Simulation summary

amorphous InGaO_x (In/Ga = 2/1), O atom (bonded to 2 In and 1 Ga; 3.19 Å from the defect) at an O vacancy (charge +2; the missing O was bonded to 1 In and 2 Ga; nearest metals Ga at 2.1 Å, Ga at 2.2 Å, In at 2.3 Å, Ga at 3.2 Å and In at 3.5 Å) by LAK on r2SCAN geometries (remark: such values missed their lab check; a learned potential made the glass) => electric quadrupole coupling constant C_Q of the O-17 nucleus 4.17 MHz
amorphous oxide with a metal composition of In:Ga:Zn = 1:2:1, O atom (bonded to 1 Ga and 2 Zn; 3.53 Å from the defect) at an O vacancy (charge +2; the missing O was bonded to 1 In, 1 Ga and 1 Zn; nearest metals Ga at 1.9 Å, Zn at 2.1 Å, In at 3.0 Å, In at 3.1 Å and In at 3.4 Å) by HSE06 on r2SCAN geometries (remark: such values missed their lab check; a learned potential made the glass; the structure isn't a minimum in HSE06; includes a lasting rearrangement of the glass) => electric quadrupole coupling constant C_Q of the O-17 nucleus 5.59 MHz
In2O3 with an amorphous structure, O atom (bonded to 3 In; 3.41 Å from the defect) at an O vacancy (charge +2; the missing O was bonded to 4 In; nearest metals In at 2.2 Å, In at 2.6 Å, In at 2.7 Å, In at 2.8 Å and In at 3.6 Å) by HSE06 on r2SCAN geometries (remark: such values missed their lab check; a learned potential made the glass; includes a lasting rearrangement of the glass) => electric quadrupole coupling constant C_Q of the O-17 nucleus 6.09 MHz
amorphous oxide with a metal composition of In:Ga:Zn = 2:1:3, O atom (bonded to 2 In, 1 Ga and 1 Zn; 3.38 Å from the defect) at an O vacancy holding one H (charge +1; as H on metal; the missing O was bonded to 1 In and 2 Zn; nearest metals Zn at 1.8 Å, In at 2.0 Å, Zn at 2.6 Å, Zn at 3.4 Å and Zn at 3.4 Å) by LAK on r2SCAN geometries (remark: such values missed their lab check; a learned potential made the glass; the sign means little, as η is near 1) => electric quadrupole coupling constant C_Q of the O-17 nucleus -1.79 MHz
amorphous InZnO_x (In/Zn = 1/5), O atom (bonded to 4 Zn; 3.88 Å from the defect) at two interstitial H from a split H2 (charge 0; as one H on metal and a hydroxyl; the metals nearest to either H are Zn at 1.6 Å, Zn at 2.4 Å, Zn at 2.5 Å, In at 2.6 Å and In at 2.7 Å) by LAK on r2SCAN geometries (remark: such values missed their lab check; a learned potential made the glass; includes a lasting rearrangement of the glass) => electric quadrupole coupling constant C_Q of the O-17 nucleus 2.10 MHz
amorphous InGaO_x (In/Ga = 3/1), O atom (bonded to 1 In and 2 Ga at 1.85 to 2.26 Å), quenched structure 7, no defects by r2SCAN with semicore states (remark: such values missed their lab check; a learned potential made the glass) => electric quadrupole coupling constant C_Q of the O-17 nucleus 3.80 MHz
amorphous oxide with a metal composition of In:Ga:Zn = 1:1:2, O atom (neighbours Zn at 1.98 Å (which has 4 O), Zn at 2.00 Å (4 O), In at 2.15 Å (5 O), In at 2.25 Å (6 O); 2.56 Å from the defect) at an O vacancy (charge 0; the missing O was bonded to 1 In and 2 Zn; nearest metals Zn at 1.6 Å, Zn at 1.6 Å, In at 2.1 Å, Zn at 2.8 Å and In at 3.0 Å) by HSE06 on r2SCAN geometries (remark: such values missed their lab check; a learned potential made the glass) => electric quadrupole coupling constant C_Q of the O-17 nucleus 2.77 MHz, asymmetry parameter η of the electric field gradient tensor 0.47
amorphous GaZnO_x (Ga/Zn = 1/2), O atom (bonded to 1 Ga and 3 Zn at 1.86 to 2.13 Å), quenched structure 3, no defects by r2SCAN with semicore states (remark: such values missed their lab check; a learned potential made the glass) => electric quadrupole coupling constant C_Q of the O-17 nucleus 2.72 MHz
amorphous In-Ga-Zn oxide (In:Ga:Zn = 2:3:1), O atom (bonded to 2 Ga and 1 Zn; 2.48 Å from the defect) at interstitial H (charge -1; as H on metal; nearest metals Ga at 1.7 Å, In at 2.2 Å, Ga at 2.8 Å, Zn at 2.9 Å and In at 3.0 Å) by LAK on r2SCAN geometries (remark: such values missed their lab check; a learned potential made the glass; usually not the lowest form at this charge; includes a lasting rearrangement of the glass) => electric quadrupole coupling constant C_Q of the O-17 nucleus 4.61 MHz
amorphous GaZnO_x (Ga/Zn = 5/1), O atom (bonded to 3 Ga at 1.78 to 2.09 Å), quenched structure 3, no defects by LAK on r2SCAN geometries (remark: such values missed their lab check; a learned potential made the glass) => electric quadrupole coupling constant C_Q of the O-17 nucleus 5.54 MHz
amorphous oxide with a metal composition of In:Ga:Zn = 1:3:6, O atom (bonded to 1 In and 2 Ga; 3.33 Å from the defect) at an O vacancy (charge +2; the missing O was bonded to 1 Ga and 2 Zn; nearest metals Zn at 2.3 Å, Zn at 2.4 Å, Ga at 2.5 Å, Zn at 2.9 Å and Ga at 3.0 Å) by LAK on r2SCAN geometries (remark: such values missed their lab check; a learned potential made the glass) => electric quadrupole coupling constant C_Q of the O-17 nucleus 4.65 MHz
amorphous InGaO_x (In/Ga = 1/2), O atom (bonded to 1 In and 2 Ga; 3.41 Å from the defect) at interstitial H (charge -1; as H on metal; nearest metals In at 1.7 Å, In at 2.3 Å, Ga at 3.0 Å, In at 3.1 Å and Ga at 3.1 Å) by HSE06 on r2SCAN geometries (remark: such values missed their lab check; a learned potential made the glass; usually not the lowest form at this charge) => electric quadrupole coupling constant C_Q of the O-17 nucleus 6.27 MHz
amorphous InZnO_x (In/Zn = 5/1), O atom (bonded to 3 In at 2.04 to 2.07 Å), quenched structure 3, no defects by r2SCAN with semicore states (remark: such values missed their lab check; a learned potential made the glass) => electric quadrupole coupling constant C_Q of the O-17 nucleus 5.05 MHz
amorphous oxide with a metal composition of In:Ga:Zn = 2:1:1, O atom (bonded to 1 In, 1 Ga and 1 Zn at 1.83 to 2.17 Å), quenched structure 8, no defects by r2SCAN with semicore states (remark: such values missed their lab check; a learned potential made the glass) => electric quadrupole coupling constant C_Q of the O-17 nucleus 2.25 MHz
amorphous GaZnO_x (Ga/Zn = 2/1), O atom (bonded to 2 Ga and 1 Zn; to 2 Ga without the defect; 3.54 Å from the defect) at an O vacancy (charge +2; the missing O was bonded to 2 Ga and 1 Zn; nearest metals Ga at 1.9 Å, Ga at 2.2 Å, Zn at 2.5 Å, Ga at 3.4 Å and Ga at 3.5 Å) by HSE06 on r2SCAN geometries (remark: such values missed their lab check; a learned potential made the glass) => electric quadrupole coupling constant C_Q of the O-17 nucleus 5.83 MHz
amorphous InGaO_x (In/Ga = 1/5), O atom (of a hydroxyl; neighbours Ga at 1.86 Å (which has 4 O), In at 2.32 Å (4 O); H at 0.989 Å; 0.99 Å from the defect) at interstitial H (charge -1; as a hydroxyl; nearest metals Ga at 2.4 Å, In at 2.6 Å, Ga at 2.7 Å, Ga at 2.9 Å and Ga at 2.9 Å) by HSE06 on r2SCAN geometries (remark: such values missed their lab check; a learned potential made the glass; metals trap two of the electrons, and in HSE06 such forms are almost never as stable as charge +1) => electric quadrupole coupling constant C_Q of the O-17 nucleus 6.31 MHz, asymmetry parameter η of the electric field gradient tensor 0.67
amorphous GaZnO_x (Ga/Zn = 1/1), O atom (bonded to 1 Ga and 3 Zn; 3.58 Å from the defect) at interstitial H (charge -1; as a hydroxyl; nearest metals Zn at 2.5 Å, Ga at 2.6 Å, Ga at 2.6 Å, Zn at 2.7 Å and Zn at 2.9 Å) by HSE06 on r2SCAN geometries (remark: such values missed their lab check; a learned potential made the glass; metals trap two of the electrons) => electric quadrupole coupling constant C_Q of the O-17 nucleus -3.30 MHz
amorphous InZnO_x (In/Zn = 2/1), O atom (bonded to 1 In and 2 Zn; 3.79 Å from the defect) at interstitial H (charge -1; as a hydroxyl; nearest metals Zn at 2.5 Å, Zn at 2.6 Å, In at 2.7 Å, In at 2.8 Å and In at 2.9 Å) by LAK on r2SCAN geometries (remark: such values missed their lab check; a learned potential made the glass; metals trap two of the electrons, and in HSE06 such forms are almost never as stable as charge +1; includes a lasting rearrangement of the glass) => electric quadrupole coupling constant C_Q of the O-17 nucleus -2.22 MHz
amorphous oxide with a metal composition of In:Ga:Zn = 1:4:1, O atom (bonded to 1 In and 2 Ga; 3.58 Å from the defect) at an O vacancy holding two H (charge +2; as one H on metal and a hydroxyl; the missing O was bonded to 1 In, 1 Ga and 2 Zn; nearest metals Zn at 1.9 Å, Zn at 2.0 Å, Ga at 2.2 Å, In at 2.4 Å and Ga at 3.5 Å) by HSE06 on r2SCAN geometries (remark: such values missed their lab check; a learned potential made the glass; the structure isn't a minimum in HSE06) => electric quadrupole coupling constant C_Q of the O-17 nucleus 5.44 MHz
amorphous Ga-Zn oxide (Ga:Zn = 1:5), O atom (bonded to 1 Ga and 2 Zn; to 1 Ga and 3 Zn without the defect; 3.67 Å from the defect) at interstitial H (charge +1; as a hydroxyl; nearest metals Zn at 2.4 Å, Zn at 2.4 Å, Zn at 2.5 Å, Zn at 2.6 Å and Zn at 2.8 Å) by HSE06 on r2SCAN geometries (remark: such values missed their lab check; a learned potential made the glass; includes a lasting rearrangement of the glass; the sign means little, as η is near 1) => electric quadrupole coupling constant C_Q of the O-17 nucleus -4.15 MHz
amorphous InZnO_x (In/Zn = 1/2), O atom (bonded to 1 In and 3 Zn at 1.96 to 2.19 Å), quenched structure 6, no defects by LAK on r2SCAN geometries (remark: such values missed their lab check; a learned potential made the glass) => electric quadrupole coupling constant C_Q of the O-17 nucleus -1.87 MHz
amorphous InGaZnO4 cooled from the melt at 3 K/ps, O atom (bonded to 1 In, 1 Ga and 2 Zn at 1.92 to 2.23 Å), quenched structure 6, no defects by r2SCAN with semicore states (remark: such values missed their lab check; a learned potential made the glass) => electric quadrupole coupling constant C_Q of the O-17 nucleus 3.01 MHz
amorphous oxide with a metal composition of In:Ga:Zn = 4:1:1, O atom (bonded to 3 In and 1 Zn at 2.00 to 2.36 Å), quenched structure 6, no defects by LAK on r2SCAN geometries (remark: such values missed their lab check; a learned potential made the glass) => electric quadrupole coupling constant C_Q of the O-17 nucleus 2.62 MHz
amorphous oxide with a metal composition of In:Ga:Zn = 5:1:6, O atom (bonded to 2 In and 2 Zn; 3.64 Å from the defect) (the lower in coupling of 2 such) at an O vacancy with one H 3.2 Å away (charge -1; as H on metal; the missing O was bonded to 1 In, 1 Ga and 1 Zn; the metals nearest to the vacant site are In at 1.7 Å, In at 2.0 Å, In at 2.3 Å, Zn at 2.3 Å and Zn at 3.7 Å) by r²SCAN (remark: such values missed their lab check; a learned potential made the glass; the structure isn't a minimum in HSE06; metals trap two of the electrons, and in HSE06 such forms are almost never as stable as charge +1) => electric quadrupole coupling constant C_Q of the O-17 nucleus -3.32 MHz, asymmetry parameter η of the electric field gradient tensor 0.82
Ga2O3 with an amorphous structure, O atom (bonded to 3 Ga; 3.56 Å from the defect) at interstitial H (charge +1; as a hydroxyl; nearest metals Ga at 2.5 Å, Ga at 2.5 Å, Ga at 2.7 Å, Ga at 2.9 Å and Ga at 3.1 Å) by LAK on r2SCAN geometries (remark: such values missed their lab check; a learned potential made the glass) => electric quadrupole coupling constant C_Q of the O-17 nucleus 3.82 MHz
amorphous InZnO_x (In/Zn = 1/3), O atom (bonded to 3 In at 2.08 to 2.13 Å), quenched structure 5, no defects by r2SCAN with semicore states (remark: such values missed their lab check; a learned potential made the glass) => electric quadrupole coupling constant C_Q of the O-17 nucleus 4.31 MHz
amorphous oxide with a metal composition of In:Ga:Zn = 3:1:1, O atom (bonded to 2 In and 1 Ga at 1.96 to 2.07 Å), quenched structure 5, no defects by r2SCAN with semicore states (remark: such values missed their lab check; a learned potential made the glass) => electric quadrupole coupling constant C_Q of the O-17 nucleus 4.94 MHz
amorphous oxide with a metal composition of In:Ga:Zn = 3:2:1, O atom (bonded to 3 Ga at 1.87 to 1.93 Å), quenched structure 6, no defects by r2SCAN with semicore states (remark: such values missed their lab check; a learned potential made the glass) => electric quadrupole coupling constant C_Q of the O-17 nucleus 5.62 MHz
amorphous oxide with a metal composition of In:Ga:Zn = 2:1:2, O atom (bonded to 1 In, 1 Ga and 1 Zn; 2.83 Å from the defect) at an O vacancy holding one H (charge +1; as H on metal; the missing O was bonded to 1 In, 1 Ga and 1 Zn; nearest metals Ga at 1.9 Å, Zn at 2.2 Å, Zn at 2.7 Å, In at 3.0 Å and Ga at 3.7 Å) by r²SCAN (remark: such values missed their lab check; a learned potential made the glass) => electric quadrupole coupling constant C_Q of the O-17 nucleus 5.54 MHz, asymmetry parameter η of the electric field gradient tensor 0.51